free-standing (111) slab of polar orthorhombic (Pca21) Hf0.5Zr0.5O2 with 6 cation layers, adsorbate-free, polar along c, Hf and Zr ordered in alternate layers | one-shot HSE06 on r2SCAN+rVV10 orbitals and geometries (remark: not checked against measurements; includes the effect of the field from its faces' net charge) | surface excess energy per unit area relative to the parent crystal, averaged over both sides 1.322 J m-2 | energy measured from that of the bulk P21/c monoclinic structure 378.2 meV per cation
freestanding nanosheet of polar Pmn2_1-phase HfO2 with (011) faces and 5 cation layers, indexed on a 3.4 × 5.1 × 3.8 Å cell, with 1 × (OH⁻ added on the positive face and H⁺ added on the negative face) per 43 Å² cell, faces named by its polarization as cut | LDA on r2SCAN+rVV10 geometries (remark: not checked against measurements; the film left that phase as it relaxed, and what it became depends on the search) | slab energy in excess of the bulk crystal and free H2O at 0 K, divided by the total area of both surfaces 0.984 J m-2 | E − E_ref (ref.: bulk monoclinic P21/c with isolated H2O at 0 K) 367.7 meV per cation
free-standing (011) slab of polar orthorhombic (Pca21) ZrO2 with 8 cation layers, polar along c, each face carrying 2 H2O per 38 Å² surface cell | one-shot HSE06 on r2SCAN+rVV10 orbitals and geometries (remark: not checked against measurements; includes the effect of the field from its faces' net charge; it may have no barrier to the lower form; only metastable) | slab energy in excess of the bulk crystal and free H2O at 0 K, divided by the total area of both surfaces 0.336 J m-2 | E − E_ref (ref.: bulk monoclinic P21/c with isolated H2O at 0 K) 161.5 meV per cation